| crystal | symmetry | case | theory | result |
|---|---|---|---|---|
| LaCoH6 | R-3m | -1% biaxial strain in the (0001) plane | PBE0 | computed band gap 3.82 eV |
| cadmium mercury telluride CdHg$_{2}$Te$_{3}$ | Cmc2$_{1}$ | - | optB86b-vdW+U | volume 35.6 Å³/atom |
| barium rhodium cobalt antimonide BaRhCoSb$_{2}$ | I$\bar{4}$m2 | - | r2SCAN | lowest optical phonon at the zone centre (negative if imaginary) 51.38 cm⁻¹ |
| indium scandium oxide InScO$_{3}$ | P6$_{3}$/mmc | - | WC | volume 12.9 Å³/atom |